HgCuSI(100) surface (space group Pna2<sub>1</sub>), thickness t = 10.6 Å; LDA (remark: doubtful: it includes the strain energy of another functional's geometry); surface energy 0.26 J m⁻²
Li<sub>3</sub>ClI<sub>2</sub>(100) surface (space group Imm2), thickness t = 8.6 Å; r2SCAN; surface energy 0.16 J m⁻²